Computed values

formula & symmetry & method & result \\
\hline
Ca2MnO3(PO4) & Cm & r2SCAN+U & mean Mn spin magnetic moment including the spin polarization it induces 2 μB \\
lanthanum silver silicide LaAg$_3$Si$_2$ & C2/m, No. 12 & r2SCAN meta-GGA & mean Bader charge on lanthanum atoms 1.56 e; mean Bader charge on silver atoms -0.25 e; mean Bader charge on silicon atoms -0.40 e \\
manganese iron germanide Mn$_4$FeGe$_3$ & P$\bar{3}$1m, No. 162 & r2SCAN meta-GGA & log-log slope of magnetic moment versus volume 0.81; bulk modulus B 107 GPa \\
ordered Hf$_{0.5}$Ti$_{1.5}$N & C2/m, No. 12 & r2SCAN meta-GGA & interband imaginary permittivity ε″ at 0.5 eV 58; interband imaginary permittivity ε″ at 0.75 eV 38; interband imaginary permittivity ε″ at 1 eV 32; interband imaginary permittivity ε″ at 1.25 eV 26; interband imaginary permittivity ε″ at 1.5 eV 22; interband imaginary permittivity ε″ at 2 eV 19 \\